DFT results

r²SCAN ΔSCF on r²SCAN+rVV10 geometries run on pristine In0.5Ga0.5As(110), I atom (bonded to In of the surface) of reacted SiH2I2 (split into H2ISi (on As) and I (on In)), surface concentration Γ = 0.69 nm⁻² (remark: its lab check passed, but had no case like this; the alloy is an ordered stand-in; other products may be lower) finished: I 3d5/2 binding energy (referenced to the vacuum level of the adsorbate-free surface, calibrated to one measured line) = 623.75 eV